DFT results

1. cesium hexafluorotitanate(IV) (P-3m1), ε<sub>biax</sub> = +1.5% in the (0001) plane: WC energy relative to the unstrained structure 1.526 meV/atom, half-trace of the in-plane stress tensor (compression negative) 0.861 GPa
2. Mg<sub>2</sub>O<sub>4</sub>Pt (Imma), -1.5% [001] uniaxial strain: LDA cell parameter a 5.903 angstrom, b 6.130 angstrom, length of lattice vector c 8.292 angstrom, volumetric mass density 6.812 g cm⁻³, average nearest-neighbour interatomic distance 1.981 angstrom, shortest bond length from O to its first coordination sphere 1.929 angstrom